First-principles data

According to r2SCAN on r2SCAN+rVV10 geometries, a surface Ru atom (bonded to H, 6 Al and 4 Ru, and to Si of the adsorbate; 0.1 Å above the adsorbate-free surface's top heavy atom; one of 4 alike) beside reacted Si2H6 (split into 2 × SiH (on Ru) and 4 × H (on Ru)) on bare RuAl(110) (coverage 1.00 per nm²) (remark: other products may be lower) has a ground-state Bader charge of Ru of -1.89 e and a final-state partial charge on Ru from Bader analysis, including the charge of the core hole of -1.74 e.
According to r2SCAN on r2SCAN+rVV10 geometries, a surface Ru atom (bonded to O and 9 Ru, and to Cl of the adsorbate; 1.1 Å below the adsorbate-free surface's top heavy atom; one of 2 alike) beside intact adsorbed ZrCl4 on (2×2)-O_hcp/Ru(0001) at θ_O = 0.25 (adsorbed at an areal density of 0.99/nm²) has a ground-state Bader charge of Ru of 0.31 e and a final-state partial charge on Ru from Bader analysis, including the charge of the core hole of -0.01 e.